Calculated properties

Crystal  Symmetry  Method  Area-averaged γ of the equilibrium crystal shape (ECS) [J/m^2]  Flatness of the equilibrium crystal shape  Degree of elongation of the equilibrium particle shape  ECS sphericity  Nanoparticle formation energy (size 5 nm) [eV atom⁻¹]
B2 IrAl  #221  DFT (r2SCAN)  1.99  1  1  0.92  -0.819